Simulation summary

Compound  Symmetry  Case  Method  Remark  Result
the gas-phase dissociative electron attachment e⁻ + PtCpMe3 → PtMe3⁻ + Cp  -  -  B2GP-PLYP-D3(BJ)//ωB97X-D3(BJ)  not checked against measurements  thermochemical threshold Eth(0 K) 1.51 eV
the gas-phase protolysis Ru(NH2)2Cl2 + NH3 → Ru(NH2)3Cl + HCl  -  -  collision-limit rate theory on ωB97M-V//ωB97X-D3(BJ)  this method missed its lab check on rates; no saddle was found, and the real rate may be far lower; the pair may be trapped as a complex  log₁₀ of the upper-bound fraction of reactive collisions at 100 °C (infinite-pressure limit) -6.9; log₁₀ of the upper-bound fraction of reactive collisions at 200 °C (infinite-pressure limit) -5.5; log₁₀ of the upper-bound fraction of reactive collisions at 300 °C (infinite-pressure limit) -4.7; log₁₀ of the upper-bound fraction of reactive collisions at 400 °C (infinite-pressure limit) -4.0
H-terminated Si(100)-(2×1) (one H per dimer atom)  -  band of the bend of SiH bonded to three Si (8 modes per cell) at the reacting site before the step Si-H* + Mo(NtBu)2(NMe2)2 → Si-Mo(NtBu)2(NMe2)* + HNMe2, 1.2 nm² cell  r²SCAN+rVV10  -  ω_harm (intensity-weighted mean) 620 1/cm; ω_harm (D in place of H) 458 1/cm
α-quartz SiO2  P3221  P on Si's site next to P on Si's site, net spin 1 μB at charge +1 and 0 μB at charge 0  DD-r²SCAN + one-dimensional multiphonon theory with HSE06 coupling  one charge is never the lowest (negative U); one vibration describes it poorly; other routes probably dominate; such values missed their lab check badly, and real capture can be far faster  direct multiphonon-emission cross section for conduction-band electron capture at 300 K, q = +1 1.2e-19 cm²
beta-Si₃N₄ (0001) surface bearing 6.0 NH₂ and 6.0 NH per nm²  -  etch step (*N)2SiF2 + HF(g) + HF(g) → (*N)SiF3 + *NH + HF(g) (HF breaking the Si-N back bond, with a second HF as the proton's relay; once the site has reacted with 1 HF; the site also has a dative bond to *NH2), 1.50 nm² cell  HSE06-D3(BJ)//r²SCAN+rVV10  not checked against measurements; a better way to the gas may need less  E_des of the gaseous product 0.48 eV
gas-phase ligand exchange Ir(Me-amd)(CO)2 + SiH3N(CH3)2 → Ir(N(CH3)2)(CO)2 + SiH3N(C(CH3)(NCH3))(CH3)  -  Me-amd: N,N'-dimethylacetamidinate  ωB97M-V//ωB97X-D3(BJ)  -  transmission coefficient κ (Eckart tunneling, highest TS, 100 °C) 1; transmission coefficient κ (Eckart tunneling, highest TS, 200 °C) 1; transmission coefficient κ (Eckart tunneling, highest TS, 300 °C) 1; transmission coefficient κ (Eckart tunneling, highest TS, 400 °C) 1
elementary step cyclo[C(CH₃)(SiH₃)CHCHCHCH]* → cyclo[C(CH₃)(SiH₂)CHCHCHCH]* + H* on ZrSi₂(021) with Si termination (lattice setting c < a < b)  -  -  r²SCAN+rVV10//rev-vdW-DF2  the same calculation in rev-vdW-DF2 missed its lab check  activation energy from the adsorbed reactant 0.25 eV; transition-state energy relative to the gas-phase reactant -1.21 eV
tungsten (W)  Im3̄m, No. 229  osmium diffusing by the vacancy mechanism, on W's site, paired with a vacancy of W  optB86b-vdW on r²SCAN geometries  the same calculation in r2SCAN missed its lab check on differences between solutes  activation energy of diffusion with equilibrium vacancies 4.39 eV; diffusion activation energy at constant vacancy concentration 1.11 eV
alpha-Al2O3  R-3c  Ge on Al's site next to La on Al's site, charge +2, spin 1/2, about C1 symmetry, nucleus: O with 3 Al at 1.87 to 1.94 Å, 1 O at 2.09 Å and 1 La at 2.21 Å, 2.09 Å from the atom with the most spin  hybrid DFT (HSE06)  -  site-projected net spin of p character (PAW sphere) 0.311 electrons
amorphous Ga-Zn-O with Ga:Zn = 2:1  -  Ga atom (bonded to 4 O at 1.82 to 1.86 Å) (the highest in coupling of 4 such), defect-free, quenched sample 8  LAK on r²SCAN geometries  such values missed their lab check; a learned potential made the glass  gallium-71 quadrupolar coupling C_Q 16.8 MHz
adsorbed Al(CH₃)Cl on Al-terminated Al₃Ta(110) carrying 9.3 pre-adsorbed C per nm²  -  1.4 nm² cell  RPBE//rev-vdW-DF2  the same calculation in rev-vdW-DF2 missed its lab check on clean surfaces; the surface itself rearranges; the layer rearranges into a higher form than its reference, and a lower one may exist; an adsorbed state may be short-lived; the layer has a lower arrangement that the search missed; the search may have missed a lower arrangement of the layer; may include a further rebuilding of the surface  formation energy relative to Al(s), CH₄(g), HCl(g) and H₂(g) -1.76 eV
a-InGaZnO (In:Ga:Zn = 2:3:1)  -  O atom (neighbours Ga at 1.82 Å (which has 4 O), Ga at 1.91 Å (5 O), In at 2.17 Å (6 O)), defect-free, quenched sample 6, 1 eV broadening, energy scale calibrated to ZnO's measured peak  LAK with a full core hole on r²SCAN geometries  such values missed their lab check; a learned potential made the glass  photon energy at which the O K-edge absorption cross section first reaches 0.25 Mb 532.57 eV; center of mass of the O K-edge XAS spectrum between 528 and 548 eV 538.95 eV; O K-edge XANES peak energy (peak 1 of 2) 534.0 eV; photon energy of O K-edge absorption peak 2 of 2 539.2 eV
a-InGaZnO (In:Ga:Zn = 3:1:2)  -  O atom (bonded to 1 In, 1 Ga and 2 Zn; 2.88 Å from the defect) at an O vacancy holding two H (charge 0; as two H on metals; the missing O was bonded to 1 In and 2 Zn; nearest metals Zn at 2.0 Å, In at 2.0 Å, Zn at 2.3 Å, In at 3.2 Å and Ga at 3.5 Å)  DFT (r2SCAN)  not checked against measurements; a learned potential made the glass; with the core hole its sign may differ  initial-state O 1s core-level binding energy shift relative to the O average in the defect-free film 0.41 eV; initial-state ΔBE(O 1s) vs. the same atom without the defect -0.02 eV
wurtzite AlN(0001) film sandwiched between two Pt(111) electrodes under short-circuit boundary conditions  -  8 cation planes thick, fcc Pt strained to fit the film, abrupt single-domain model, with 1/3 N added for each outermost cation at its top interface, polarized toward the top interface  PBEsol on r²SCAN+rVV10 geometries  not checked against measurements; an electrode reconstructed  out-of-plane electric field E_film (negative if opposed to the polarization P) -2.4 MV/cm
Co diffusion along the coincidence interface of Cu(111) with Al-terminated wurtzite AlN(0001)  -  matched at 13:9 surface cells, rotated by 13.9°, AlN strained by -2.2% and -2.2%  RPBE  the same calculation in r2SCAN missed its lab check; an idealized interface  activation energy Q for diffusion parallel to [1̄01], incl. any defect formation 1.72 eV; activation energy Q for diffusion parallel to [12̄1], incl. any defect formation 1.72 eV; activation energy difference relative to bulk diffusion, along the easiest direction -0.12 eV; activation energy in the easiest direction minus the bulk value, plus the segregation energy -0.19 eV
niobium carbide (NbC)  Fm3̄m, No. 225  manganese diffusing by the vacancy mechanism, on C's site, paired with a vacancy of C  RPBE on r²SCAN geometries  not checked against measurements; the ideal crystal is unstable in this method; activation energies built on it missed their lab check  3D migration barrier 2.02 eV; maximum saddle-point energy of the dopant-moving jumps, with the lowest dopant–vacancy pair as zero 0.89 eV
pentatungsten trisilicide (W₅Si₃)  I4/mcm, No. 140  W5Si3-type structure, in shear on (110) along [001], other stresses relaxed  DFT (r2SCAN)  -  true (Cauchy) shear stress when sheared by 21% 15.6 GPa; true (Cauchy) shear stress when sheared by 24.5% 16.7 GPa; true (Cauchy) shear stress when sheared by 25.5% 16.8 GPa; true (Cauchy) shear stress when sheared by 26.2% 16.8 GPa; true (Cauchy) shear stress when sheared by 27.1% 16.5 GPa; true (Cauchy) shear stress when sheared by 28% -0.93 GPa
OH-terminated monoclinic HfO₂(001) (7.6 bridging OH nm⁻²)  -  gain peak (mostly the O-H stretch of hydrogen-bonded OH bonded to two Hf; the lower in wavenumber of 2 such) in the infrared difference spectrum (after less before, reacting groups only, field normal to the surface, 20 cm-1 line width) of the step O-H* + O-HfCl3* → (O)2HfCl2* + HCl (earlier: HfCl4 binds at O-H and loses Cl as HCl; one surface proton had also moved), 1.1 nm² cell  r²SCAN+rVV10  not checked against measurements; the product may have lower forms  infrared intensity per cell of a single line as high as the gain peak 1.2 km/mol
CdTe (F-43m) at a substitutional Cl doping level of 9.0×10²⁰ cm⁻³ (Te-site dopant fraction x = 6.25%)  -  periodic array of neutral dopants, at the undoped r2SCAN+rVV10 lattice, no spin-orbit coupling  TASK on r²SCAN geometries  not checked against measurements  shift of the valence band maximum on doping, referenced to the host atomic cores -0.123 eV; unfolded weight at the valence band edge Ev 90 %; Cl contribution to the valence band maximum 0.6 %; conduction-band shift ΔEc relative to the undoped crystal, aligned at the host cores -0.278 eV; band-unfolding weight of the CBM state 94 %; Cl-projected weight of the conduction-band edge 2.0 %
reaction Ru(CH2CHCHCH2)(PhEt)* → Ru(CH2CHCHCH2)* + PhEt* on Ru(0001) precovered with 7.5 H per nm²  -  1.59 nm² cell, PhEt: ethylbenzene  r²SCAN+rVV10//rev-vdW-DF2  the same calculation in rev-vdW-DF2 missed its lab check on clean surfaces' barriers  transition-state energy relative to the gas-phase reactant -3.64 eV; change in apparent activation energy relative to the clean surface, both measured from the gas phase 0.17 eV
the gas-phase protolysis SiH2Cl2 + CH3SH → SiHCl2SCH3 + H2  -  -  ωB97X-D3(BJ)  -  entropy of reaction at 298 K and 1 bar -43.1 J/(mol K); zero-point energy difference (products minus reactants) -12.1 kJ mol⁻¹
Rh(EtCp)(cod) adsorbed on Rh(111) precovered with 10.2 H per nm²  -  1.57 nm² cell, cod: 1,5-cyclooctadiene  rev-vdW-DF2  -  net Bader charge of the adsorbate 0.28 e; adsorption-induced work function shift Δφ -1.52 eV; highest adsorbate normal-mode frequency (harmonic approximation) 3119 1/cm
model 3 of an O vacancy near the interface of SiO₂ on polar 4H-SiC faces  -  0.8 Å into the amorphous SiO2 from interface 1, the Si face, (0001), of 4H-SiC against SiO2, at a site bonded to 2 Si  TASK  one site in one model; shallow levels aren't counted  stable charge state q for all Fermi levels in the 4H-SiC gap 0.00 e
amorphous Ga-Zn-O with Ga:Zn = 5:1  -  Ga atom (bonded to 5 O; 3.57 Å from the defect) at an O vacancy (charge +2; the missing O was bonded to 3 Ga; nearest metals Ga at 1.8 Å, Ga at 1.9 Å, Ga at 2.6 Å, Ga at 3.2 Å and Ga at 3.3 Å)  DFT (r2SCAN)  such values missed their lab check; a learned potential made the glass; includes a lasting rearrangement of the glass  gallium-71 quadrupolar coupling C_Q 14.8 MHz; EFG asymmetry parameter η 0.67
bare (101̄0) facet of hexagonal wurtzite ZnO  -  surface Zn atom (bonded to 3 O, and to N of the adsorbate; 0.1 Å above the adsorbate-free surface's top heavy atom; one of 2 alike) beside the adsorbed product of the step ZrCp(NMe2)3 → Zr(C5H5)(NMe2)2* + NMe2*, coverage 0.75 per nm²  r²SCAN ΔSCF on r²SCAN+rVV10 geometries  its lab check passed, but had no case like this; the product may have lower forms  ΔEB(Zn 2p3/2) relative to the substrate line -0.18 eV; initial-state term of ΔEB(Zn 2p3/2) relative to the substrate line -0.07 eV; Zn 2p3/2 XPS shift due to final-state effects, measured from the substrate's own peak -0.11 eV
bare MgO(100) surface  -  ordered monolayer of the amine C4H11N (R-NH2 → RNH2*, R = butyl)  r²SCAN+rVV10 on rev-vdW-DF2 geometries  this kind of calculation missed its lab check  coverage Γ of lowest E per molecule (tested at 3.25, 3.79 and 4.55) 3.25 molecules/nm²
Mo2N  I41/amd  free-standing 1.19 nm thick (001) film, 18 atomic layers, 300 K, current along the less conductive in-plane <100> axis  RPBE on rescaled r²SCAN geometries  not checked against measurements  ballistic electrical conductance per unit transverse length 6.26 G₀/nm; ballistic electrical conductance divided by cross-section area 0.405 ×10¹⁵ S/m²; per-area ballistic conductance ratio (G/A)/(G/A)_bulk 0.439; σ/σ_bulk in the constant relaxation time approximation with τ = τ_bulk 0.280
reaction of adsorbed ZrBr₄ with adsorbed AlCl₂ to adsorbed AlBrCl₂ and adsorbed ZrBr₃ on Al-terminated D0₂₃-ZrAl₃(110)  -  -  optB88-vdW//rev-vdW-DF2  the same calculation in rev-vdW-DF2 missed its lab check  activation energy relative to the separately adsorbed reactants 0.66 eV
amorphous Ta₂O₅ with 4.7 OH groups/nm²  -  C atom (in C8H24N4Ta; bonded to 3 H and N; one of 8 alike) of the adsorbed product of the step O-H* + Ta(NMe2)5 → O-Ta(NMe2)4* + HNMe2, coverage 0.79 per nm²  PBEsol ΔSCF on r²SCAN+rVV10 geometries  its lab check passed, but had no case like this; one small patch, and a learned potential made the glass; the surface is metastable, as it has a lower form; the product may have lower forms  C 1s binding energy (referenced to the vacuum level of the adsorbate-free surface, calibrated to one measured line) 289.67 eV
tungsten disilicide (WSi₂)  I4/mmm, No. 139  yttrium diffusing by the vacancy mechanism, on W's site, paired with a vacancy of W, rich limits set by the pure elements or spontaneous vacancies, ignoring other compounds  optB86b-vdW on r²SCAN geometries  the same calculation in r2SCAN missed its lab check; may not be converged with the cell's size; an upper bound; diffusion in real samples may be far faster  diffusion activation energy at the equilibrium vacancy concentration under W-rich conditions 8.44 eV; diffusion activation energy at the equilibrium vacancy concentration under Si-rich conditions 7.52 eV
amorphous In-Zn oxide (In:Zn = 1:1)  -  Zn atom (bonded to 5 O; to 4 O without the defect; 2.43 Å from the defect) at interstitial H (charge -1; as a hydroxyl; nearest metals Zn at 2.4 Å, Zn at 2.5 Å, Zn at 2.8 Å, Zn at 2.8 Å and Zn at 2.8 Å)  DFT (r2SCAN)  such values missed their lab check; a learned potential made the glass; it may ionize in a larger cell; metals trap two of the electrons, and in HSE06 such forms are almost never as stable as charge +1  ⁶⁷Zn quadrupole coupling constant (C_Q) -5.4 MHz; EFG asymmetry parameter η 0.71
zircon-type hafnium silicate  -  interstitial beryllium, in the lowest form on its migration path  DFT (PBEsol)  not checked against measurements  P_min (q = +2, EF at VBM), lowest principal value of the elastic dipole tensor Pij (P > 0 for expansion) 3.8 eV; second-largest principal value of the elastic dipole tensor Pij at q = +2 with the Fermi level at the valence band edge (positive sign for expansion) 5.6 eV; largest principal value of the elastic dipole tensor in charge state +2 with the Fermi level at the VBM (positive for lattice expansion) 6.8 eV